Computed values

compound  case  method  remark  initial-state O 1s binding-energy shift (relative to its element's mean in the defect-free film) [eV]  initial-state O 1s binding-energy shift (relative to the same atom without the defect) [eV]
underdense amorphous InGaZnO₄ of density 5.24 g/cm³  O atom (bonded to 1 In and 2 Ga; 3.54 Å from the defect) at an O vacancy holding one H (charge +1; as H on metal; the missing O was bonded to 2 In, 1 Ga and 1 Zn; nearest metals Ga at 1.8 Å, Zn at 2.0 Å, In at 2.5 Å, In at 3.1 Å and In at 3.7 Å)  r2SCAN meta-GGA  not checked against measurements; a learned potential made the glass; without the cell's charged background, about 0.2 eV higher per unit of positive charge; with the core hole its sign may differ  0.07  -0.27